## K2NaP [P63mc]
SevenNet-0 (machine-learned potential) results
V/N: 32.5 A^3/atom

## Mg5PbNb2Ir8 [P4/mmm], far pair
DFT-HSE06 results
remark: doubtful: it includes the strain energy of another functional's geometry
E(pair) − E(isolated defects): 0.845 eV

## VPtSe4, 2D sheet
DFT-PBEsol results
remark: doubtful
vacuum work function: 4.64 eV

## Ni3Ga7 [Im-3m], neutral Ni vacancy, 40-atom cell, Ga-rich
r2SCAN+rVV10 results
defect formation enthalpy ΔH_f: 0.49 eV

## SrBi2O4 [C2/m], Pd on the Bi site (site 2 of 2), 1 in 8
DFT-HSE06 results
remark: doubtful
calculated largest energy gap near the Fermi level: 1.739 eV

## Ni3AgCu2Sn2 [P-4m2]
SCAN+rVV10 results
average DOS within approximately ±0.4 eV of the Fermi level: 0.504 states/eV per atom

## AuCu [Pmma], Cd on the Au site, 1 in 16
DFT-HSE06 results
substitutional energy: -0.01 eV

## YSi2 [P6/mmm], Al substituting for Si, 1 in 24
rMS-RPBEl results
average DOS within approximately ±0.4 eV of the Fermi level: 0.503 states/eV per atom

## MgVO3 [Cmcm], Ga on the vanadium site, 1 in 6
DFT-r2SCAN results
a-axis lattice constant: 5.245 Å
cell parameter along the b axis: 10.14 Å
c-axis lattice parameter: 5.203 Å
d_avg (doped site to nearest atom): 1.724 Å
relative change in volume per atom: -0.245 %

## HfZrPtAu [P4mm]
DFT-PBEsol results
bulk elastic modulus: 158 GPa

## Rb2ZnGe [Cmcm]
PET-OMAD-S+D3(BJ) (machine-learned potential) results
remark: without LO-TO splitting
ω_max(Γ): 282 cm^-1

## Pd8AuIn2 [Immm]
PET-OMat-S (machine-learned potential) results
remark: without LO-TO splitting
ω_max(Γ): 197 cm^-1

## Ni3Cu2Al3 [P-1]
PET-OMat-S (machine-learned potential) results
bulk elastic modulus: 149 GPa

## MnCoGe [P-62m]
MACE-MPA-0 (machine-learned potential) results
polycrystalline shear modulus in the Voigt-Reuss-Hill approximation: 54.66 GPa
Hill-averaged Young's modulus: 145.4 GPa
single-crystal elastic constant C11: 214.6 GPa
single-crystal elastic constant C12: 99.74 GPa
single-crystal elastic constant C13: 124.5 GPa
single-crystal elastic constant C33: 161.3 GPa

## Zr2V2CuAg3Ga8 [Fmm2]
r2SCAN+D3(BJ)-ATM results
remark: doubtful: the cells may be in different spin or electronic states, so their differences needn't come from the stated change
average DOS within approximately ±0.4 eV of the Fermi level: 0.551 states/eV per atom

## W3Mo2S7Se3 [Cm]
DFT (LDA) results
calculated energy gap: 0.87 eV